First-principles data

When TaMn4Al in F-43m is calculated with r2SCAN, the electrons per atom (filled shells, Ta 5d) is 4.2, the band centre from the Fermi level (filled shells, Ta 5d) is -2.47 eV, the electrons per atom (filled shells, Mn 3d) is 5.9, the band centre from the Fermi level (filled shells, Mn 3d) is -2.34 eV, the electrons per atom (filled shells, Al 3p) is 2.6 and the band centre from the Fermi level (filled shells, Al 3p) is -3.66 eV.
When tetragonal Ta₄Nb₅Mo in P4/mmm, #123 is calculated with r2SCAN, the absorption of a small sphere in water (400 to 700 nm) is 14 μm²/μm³ and the absorption of a small sphere in water (700 to 1350 nm) is 5.1 μm²/μm³.
We ran r2SCAN on tetragonal Sr₂PdPtN in P4/mmm, #123 and found that its resistivity times mean free path along worst axis is 96.5 ×10⁻¹⁶ Ω m².
When CsK3Tl2Cl6 in C2/m is calculated with r2SCAN+rVV10, the volume is 32.7 Å³/atom.
When tetragonal strontium hexafluoroaurate (SrAu₂F₁₂) in P4̄m2, #115 is calculated with HSE06, the calculated least direct gap is 3.90 eV, the calculated band gap with spin-orbit coupling is 3.80 eV and the calculated least direct gap with spin-orbit coupling is 3.90 eV.
When cubic Hf₂ReRh in Fm3̄m, #225 is calculated with r2SCAN, the mean Bader basin volume (Hf) is 12.8 Å³, the mean Bader basin volume (Re) is 23.2 Å³ and the mean Bader basin volume (Rh) is 20.1 Å³.
When TaMnPt2 in P4/mmm is calculated with r2SCAN, the interband ε2 (0.5 eV) is 16, the interband ε2 (0.75 eV) is 17, the interband ε2 (1 eV) is 19, the interband ε2 (1.25 eV) is 24, the interband ε2 (1.5 eV) is 35 and the interband ε2 (2 eV) is 31.
When Co3Ni2Pt2 in C2/m is calculated with r2SCAN, the shear modulus is 90.6 GPa, the Young's modulus is 239 GPa, the Poisson ratio is 0.32, the density is 13.3 g/cm³, the hydrostatic bulk modulus is 220 GPa and the universal anisotropy index is 1.2.